{"compound": "the gas-phase ion-pair formation e⁻ + RuBr2(CO)2 → RuBr(CO)2⁺ + Br⁻ + e⁻", "method": "PBE0-D3(BJ)//ωB97X-D3(BJ)", "remark": "not checked against measurements", "thermodynamic threshold energy at 0 K [eV]": 7.91}
{"compound": "antipolar Pbca-Hf0.5Zr0.5O2 with 6.25% of the host cations replaced by lanthanum and 1.56% of the oxygen sites left vacant to compensate", "system": "+3% biaxial strain relative to the polar phase's (001) plane, lowest-energy orientation for this phase, one Hf15Zr15La2O63 SQS cell", "method": "HSE06 on r²SCAN+rVV10 geometries", "remark": "not checked against measurements", "calculated bandgap (counting any defect levels) [eV]": 5.26}
{"compound": "clean AlN(10-10) slab", "system": "O atom (in CH3O; bonded to C, and to Al of the surface) of reacted MeOH (split into CH3O (on Al) and H (on N)), adsorbed at an areal density of 1.08/nm²", "method": "PBEsol ΔSCF on r²SCAN+rVV10 geometries", "remark": "not checked against measurements; other products may be lower", "O 1s core-level shift (CLS) with respect to O bonded to H and C in gas-phase MeOH [eV]": -3.60}
{"compound": "amorphous phase of In-Ga-Zn-O with 3:1:2 cation stoichiometry", "system": "O atom (bonded to 2 In and 2 Zn at 1.89 to 2.34 Å), pristine structure from quench run 7", "method": "r2SCAN", "remark": "such values missed their lab check; a learned potential made the glass", "nuclear quadrupole coupling constant C_Q of ¹⁷O [MHz]": 2.68, "asymmetry parameter of the nuclear quadrupole interaction": 0.54}
{"compound": "gas-phase reaction MoCp(CO)2(NO) → Mo(CO)2(NO) + Cp", "method": "r²SCAN+rVV10//PBE0-D3(BJ)", "remark": "not checked against measurements", "reaction enthalpy at 298 K [kJ mol⁻¹]": 479.2}
{"compound": "gaseous (diisopropylamino)silane (SiH3(NiPr2))", "system": "Si atom (bonded to 3 H and N), isolated molecule", "method": "HSE06 ΔSCF on r²SCAN+rVV10 geometries", "Si 2p3/2 core-electron binding energy (CEBE) relative to vacuum after calibration to a single measured line [eV]": 106.44, "shift in Si 2p3/2 core ionisation energy relative to silicon attached to 4 H in SiH4 gas [eV]": -0.66}
{"compound": "gaseous CuCl(N2)⁺", "system": "doublet, cation of: chloro(dinitrogen)copper", "method": "ωB97X-D3(BJ)", "harmonic wave number ν̃ of vibration 1 of 6 in order of increasing energy [cm^-1]": 17, "harmonic wave number ν̃ of vibration 2 of 6 in order of increasing energy [cm^-1]": 225, "harmonic wave number ν̃ of vibration 3 of 6 in order of increasing energy [cm^-1]": 229, "harmonic wave number ν̃ of vibration 4 of 6 in order of increasing energy [cm^-1]": 274, "harmonic wave number ν̃ of vibration 5 of 6 in order of increasing energy [cm^-1]": 376, "harmonic wave number ν̃ of vibration 6 of 6 in order of increasing energy [cm^-1]": 2517}
{"compound": "L12 Al3Sc(111) / 7 atomic planes of Ta-terminated rock-salt TaN(111) / L12 Al3Sc(111) junction", "system": "stacking sequence from the bottom, 4:13:4 surface-cell match, coherency strain at most 2.1%, relative azimuthal rotation of close-packed rows between neighbours 14° then 14°, twin relationship between the leads", "method": "PBEsol", "remark": "the same calculation in r2SCAN missed its lab check; an idealized interface", "interfacial work of adhesion, TaN to upper Al3Sc [J/m2]": 3.72}
{"compound": "Si–N bond cleavage in the silicon nitride cluster model Si(NH2)2(OH)-NHSiH3 by HF with HCl in aqueous solution", "system": "reactants plus 3 explicit H2O, preformed etchant complex conc. 1 M, associative mechanism", "method": "ωB97M-V/SMD//B3LYP-D4", "remark": "this method missed its lab check; probably overstates the barrier, as another protonated group would leave first; ωB97M-V's Si-N barriers are far below those from measured etch rates", "activation free energy at 25 °C (largest rise from the reactants or any earlier minimum) [kJ mol⁻¹]": 45.2, "common logarithm of the transition-state theory (TST) rate per bond per second with 1 molar pre-associated etchant at 25 °C": 4.9}
{"compound": "Si(100)-(2×1), with one H on each dimer atom", "system": "etch step (*Si)2(*SiH)GeF + HF(g) + H2O(g) → (*Si)(*SiH)GeF2 + *SiH + H2O(g) (HF breaking the Ge-Si back bond, with H2O as the proton's relay; Ge in place of the reacting Si atom), 1.18 nm² cell", "method": "r²SCAN+rVV10", "lower bound on the barrier's imaginary frequency along the reaction coordinate at the transition state [cm^-1]": 868}
{"compound": "reaction Ir(EtCp)(chd)* + O* → Ir(cyclo[C(CHCH3)CHCHCHCH])(chd)* + OH* on Ir(111)", "system": "chd: 1,3-cyclohexadiene", "method": "rev-vdW-DF2", "TS C···H distance (bond cleavage) [Å]": 1.55, "r(H···O) of the newly forming bond in the transition structure [Å]": 1.09, "modulus of the imaginary harmonic frequency of the transition structure on a rigid slab [cm^-1]": 473, "transition-state net Bader charge of the adsorbate [e]": -0.20, "ZPE difference between transition state and initial state [eV]": -0.11}
{"compound": "polar orthorhombic (Pca21) ZrO2 with La on 6.25% of the cation sites and H on 3.12% of the anion sites", "system": "stress-free, one quasi-random Zr30La2O62H2 cell", "method": "r²SCAN+rVV10", "CN_eff(La)": 7.0, "mean bond length around La [Å]": 2.375, "CN_eff(Zr)": 6.7, "mean bond length around Zr [Å]": 2.145, "CN_eff(O)": 3.3, "mean bond length around O [Å]": 2.151}
{"compound": "amorphous InGaZnO4 (cooled at 3 K/ps)", "system": "In atom (neighbours O at 2.17, 2.17, 2.19, 2.24, 2.28 and 2.31 Å; nearest metal Ga at 3.14 Å; 3.12 Å from the defect) at interstitial H (charge +1; as a hydroxyl; nearest metals Ga at 2.3 Å, In at 2.5 Å, In at 2.8 Å, In at 3.1 Å and Zn at 3.2 Å)", "method": "LAK on r²SCAN geometries", "remark": "such values missed their lab check, which had only other elements; a learned potential made the glass", "quadrupole coupling constant C_Q of ¹¹⁵In [MHz]": 144, "asymmetry parameter of the nuclear quadrupole interaction": 0.82}
{"compound": "single Ti adatom at a close-packed step of Mo(110)", "method": "PBEsol", "adatom energy at the step bottom relative to the terrace [eV]": -0.868}
{"compound": "gas-phase ligand exchange Ir(Me-amd)(CO)2 + BH3 → IrH(CO)2 + BH2N(C(CH3)(NCH3))(CH3)", "system": "Me-amd: N,N'-dimethylacetamidinate", "method": "ωB97M-V//ωB97X-D3(BJ)", "remark": "not checked against measurements", "enthalpy change at 298 K from the separated reactants to the singlet activated complex of step 1 of 2 [kJ mol⁻¹]": -101.5}
{"compound": "vacancy-compensated Ca-doped Pca2₁ ZrO2, Ca on 3.12% of cation sites and vacancies on 1.56% of O sites", "system": "(001) layer, -3% biaxial strain, one quasi-random Zr31CaO63 structure, lowest polarization-inversion path found with no constraint on the path, 32 formula units", "method": "HSE06 on r²SCAN+rVV10 geometries", "calculated bandgap (at the transition state) [eV]": 5.14}